Computed values

We ran PBE0-D4//rev-vdW-DF2 on solid Ni(C6H9O2)2 (C6H9O2 has SMILES CC(=O)C(C)=C(C)[O-]) (molecular crystal in the P-1 structure, primitive cell of 1 formula unit) (remark: the same calculation in rev-vdW-DF2 missed its lab check on differences between like compounds; melting and decomposition are ignored; this method overstates metal-organics' vapor pressures, on average over tenfold; a free molecule has an imaginary mode) and found that its log10 of the vapor pressure in Pa at 25 °C is -4.3, its log10 of the vapor pressure in Pa at 125 °C is 1.1, its log10 of the vapor pressure in Pa at 175 °C is 2.9, its log10 of the vapor pressure in Pa at 225 °C is 4.3 and its T_sub(P_vap = 1 Torr) is 424 K.

We ran rev-vdW-DF2 on solid Ga(C7H9N)Cl2H (C7H9N has SMILES Cc1cncc(C)c1) (molecular solid, P21/c, 4 f.u. per primitive cell) (remark: this method missed its lab check on differences between like compounds; melting and decomposition are ignored; this method overstates metal-organics' vapor pressures, on average over tenfold; this functional's sublimation energies depend on the pseudopotentials) and found that its log10 of the vapor pressure in Pa at 25 °C is -3.4, its log10 of the vapor pressure in Pa at 100 °C is 0.6, its log10 of the vapor pressure in Pa at 150 °C is 2.4, its log10 of the vapor pressure in Pa at 200 °C is 3.9 and its T_sub(P_vap = 1 Torr) is 414 K.

When solid Cu2(C10H21N2)2 (C10H21N2 has SMILES CCC(C)N=C(C)[N-]C(C)CC) (molecular solid with C2/c symmetry, 2-formula-unit primitive cell, idealized ordered version of a disordered crystal) is calculated with rev-vdW-DF2 (remark: this method missed its lab check on differences between like compounds; melting and decomposition are ignored; this method overstates metal-organics' vapor pressures, on average over tenfold; the crystal's structure is less sure, from a coarse mesh; a very soft mode may overstate the entropy and pressure; this functional's sublimation energies depend on the pseudopotentials), the log10 of the vapor pressure in Pa at 25 °C is -5.8, the log10 of the vapor pressure in Pa at 125 °C is 0.2, the log10 of the vapor pressure in Pa at 175 °C is 2.1, the log10 of the vapor pressure in Pa at 225 °C is 3.7 and the T_sub(P_vap = 1 Torr) is 448 K.

We ran r2SCAN+rVV10//rev-vdW-DF2 on the GeH4 crystal (crystal type: molecular, space group: P212121, formula units per primitive cell: 4) (remark: the same calculation in rev-vdW-DF2 missed its lab check on differences between like compounds; melting and decomposition are ignored) and found that its log10 of the vapor pressure in Pa at -175 °C is 1.9, its log10 of the vapor pressure in Pa at -125 °C is 5.1, its log10 of the vapor pressure in Pa at 25 °C is 8.0 and its T_sub(P_vap = 1 Torr) is 100 K.

We ran r2SCAN+rVV10//rev-vdW-DF2 on solid Al(C7H13N)Cl2H (SMILES of C7H13N: C1CN2CCC1CC2) (molecular crystal, space group P21/c, hypothetical packing copied from the Ga analogue) (remark: the same calculation in rev-vdW-DF2 missed its lab check on differences between like compounds; melting and decomposition are ignored) and found that its log10 of the vapor pressure in Pa at 25 °C is -3.5, its log10 of the vapor pressure in Pa at 100 °C is 0.2, its log10 of the vapor pressure in Pa at 150 °C is 1.9, its log10 of the vapor pressure in Pa at 200 °C is 3.3 and its T_sub(P_vap = 1 Torr) is 430 K.

When solid Zn2(C5Me5)2 (molecular solid, P-1, 2 f.u. per primitive cell) is calculated with r2SCAN-D4//rev-vdW-DF2 (remark: the same calculation in rev-vdW-DF2 missed its lab check on differences between like compounds; melting and decomposition are ignored; this method overstates metal-organics' vapor pressures, on average over tenfold; a very soft mode may overstate the entropy and pressure), the log10 of the vapor pressure in Pa at 25 °C is -2.2, the log10 of the vapor pressure in Pa at 100 °C is 1.9, the log10 of the vapor pressure in Pa at 150 °C is 3.8, the log10 of the vapor pressure in Pa at 200 °C is 5.3 and the T_sub(P_vap = 1 Torr) is 378 K.

When solid Sn(C4H10Se)2Cl4 (C4H10Se has SMILES CC[Se]CC) (molecular solid, P21/c, 2 f.u. per primitive cell) is calculated with r2SCAN-D4//rev-vdW-DF2 (remark: the same calculation in rev-vdW-DF2 missed its lab check on differences between like compounds; melting and decomposition are ignored; this method overstates metal-organics' vapor pressures, on average over tenfold), the log10 of the vapor pressure in Pa at 25 °C is -5.7, the log10 of the vapor pressure in Pa at 175 °C is 2.5, the log10 of the vapor pressure in Pa at 225 °C is 4.1, the log10 of the vapor pressure in Pa at 275 °C is 5.4 and the T_sub(P_vap = 1 Torr) is 438 K.

When the V(C5H5)2 crystal (molecular solid, P21/c, 2 f.u. per primitive cell) is calculated with PBE0-D4//rev-vdW-DF2 (remark: the same calculation in rev-vdW-DF2 missed its lab check on differences between like compounds; melting and decomposition are ignored; this method overstates metal-organics' vapor pressures, on average over tenfold; a very soft mode may overstate the entropy and pressure), the log10 of the vapor pressure in Pa at 0 °C is 1.3, the log10 of the vapor pressure in Pa at 25 °C is 2.4, the log10 of the vapor pressure in Pa at 50 °C is 3.3, the log10 of the vapor pressure in Pa at 100 °C is 4.8 and the T_sub(P_vap = 1 Torr) is 292 K.

When solid Sn(C10H22Se2)Cl4 (C10H22Se2 has SMILES CCCC[Se]CC[Se]CCCC) (molecular solid, C2/c, 2 f.u. per primitive cell) is calculated with rev-vdW-DF2 (remark: this method missed its lab check on differences between like compounds; melting and decomposition are ignored; this method overstates metal-organics' vapor pressures, on average over tenfold; this functional's sublimation energies depend on the pseudopotentials), the log10 of the vapor pressure in Pa at 25 °C is -13.2, the log10 of the vapor pressure in Pa at 250 °C is 0.4, the log10 of the vapor pressure in Pa at 300 °C is 1.9, the log10 of the vapor pressure in Pa at 350 °C is 3.2 and the T_sub(P_vap = 1 Torr) is 581 K.

We ran r2SCAN+rVV10//rev-vdW-DF2 on solid Ru(C5H4F)2 (C5H4F has SMILES Fc1cc[cH-]c1) (molecular solid in P21/c, primitive cell of 4 formula units, assumed to pack like the corresponding iron compound) (remark: the same calculation in rev-vdW-DF2 missed its lab check on differences between like compounds; melting and decomposition are ignored) and found that its log10 of the vapor pressure in Pa at 25 °C is -2.1, its log10 of the vapor pressure in Pa at 75 °C is 0.5, its log10 of the vapor pressure in Pa at 125 °C is 2.4 and its T_sub(P_vap = 1 Torr) is 391 K.

We ran r2SCAN-D4//rev-vdW-DF2 on solid Hf2(C6H18N4Si)2(NMe2)4 (C6H18N4Si has SMILES CN(C)[Si]([N-2])(N(C)C)N(C)C) (molecular solid, P21/c, 2 f.u. per primitive cell) (remark: the same calculation in rev-vdW-DF2 missed its lab check on differences between like compounds; melting and decomposition are ignored; this method overstates metal-organics' vapor pressures, on average over tenfold) and found that its log10 of the vapor pressure in Pa at 25 °C is -7.9, its log10 of the vapor pressure in Pa at 175 °C is 1.7, its log10 of the vapor pressure in Pa at 225 °C is 3.6, its log10 of the vapor pressure in Pa at 275 °C is 5.2 and its T_sub(P_vap = 1 Torr) is 457 K.

We ran PBE0-D4//rev-vdW-DF2 on solid Ga(Me)3 (molecular solid, C2/c, 8 f.u. per primitive cell) (remark: the same calculation in rev-vdW-DF2 missed its lab check on differences between like compounds; melting and decomposition are ignored; this method overstates metal-organics' vapor pressures, on average over tenfold; a very soft mode may overstate the entropy and pressure) and found that its log10 of the vapor pressure in Pa at -125 °C is -4.2, its log10 of the vapor pressure in Pa at -75 °C is 0.5, its log10 of the vapor pressure in Pa at -25 °C is 3.3, its log10 of the vapor pressure in Pa at 25 °C is 5.1 and its T_sub(P_vap = 1 Torr) is 225 K.

When solid Cu(tfac)2 (molecular crystal in the P-1 structure, primitive cell of 1 formula unit) is calculated with PBE0-D4//rev-vdW-DF2 (remark: the same calculation in rev-vdW-DF2 missed its lab check on differences between like compounds; melting and decomposition are ignored; this method overstates metal-organics' vapor pressures, on average over tenfold; a very soft mode may overstate the entropy and pressure), the log10 of the vapor pressure in Pa at 25 °C is -1.5, the log10 of the vapor pressure in Pa at 75 °C is 1.4, the log10 of the vapor pressure in Pa at 125 °C is 3.5, the log10 of the vapor pressure in Pa at 175 °C is 5.1 and the T_sub(P_vap = 1 Torr) is 364 K.

When the W2Br8S2 crystal (molecular solid, P21/c, 2 f.u. per primitive cell) is calculated with r2SCAN+rVV10//rev-vdW-DF2 (remark: the same calculation in rev-vdW-DF2 missed its lab check on differences between like compounds; melting and decomposition are ignored; the crystal's vibrations may need more k-points), the log10 of the vapor pressure in Pa at 25 °C is -1.6, the log10 of the vapor pressure in Pa at 75 °C is 0.8, the log10 of the vapor pressure in Pa at 125 °C is 2.5, the log10 of the vapor pressure in Pa at 175 °C is 3.9 and the T_sub(P_vap = 1 Torr) is 386 K.

We ran PBE0-D4//rev-vdW-DF2 on solid In(C9H19N)(C3HF6O)3 (C9H19N has SMILES CC1(C)CCCC(C)(C)N1, C3HF6O has SMILES [O-]C(C(F)(F)F)C(F)(F)F) (molecular crystal, space group P21/c, 4 formula units per primitive cell) (remark: the same calculation in rev-vdW-DF2 missed its lab check on differences between like compounds; melting and decomposition are ignored; this method overstates metal-organics' vapor pressures, on average over tenfold; a very soft mode may overstate the entropy and pressure) and found that its log10 of the vapor pressure in Pa at 25 °C is 0.1, its log10 of the vapor pressure in Pa at 75 °C is 2.9, its log10 of the vapor pressure in Pa at 125 °C is 5.0, its log10 of the vapor pressure in Pa at 175 °C is 6.6 and its T_sub(P_vap = 1 Torr) is 333 K.

When solid Ti(C4H9Se)2(C5H5)2 (C4H9Se has SMILES CC(C)(C)[Se-]) (molecular solid with C2/c symmetry, 2-formula-unit primitive cell, idealized ordered version of a disordered crystal) is calculated with r2SCAN-D4//rev-vdW-DF2 (remark: the same calculation in rev-vdW-DF2 missed its lab check on differences between like compounds; melting and decomposition are ignored; this method overstates metal-organics' vapor pressures, on average over tenfold), the log10 of the vapor pressure in Pa at 25 °C is -3.4, the log10 of the vapor pressure in Pa at 200 °C is 3.4, the log10 of the vapor pressure in Pa at 250 °C is 4.5, the log10 of the vapor pressure in Pa at 300 °C is 5.4 and the T_sub(P_vap = 1 Torr) is 425 K.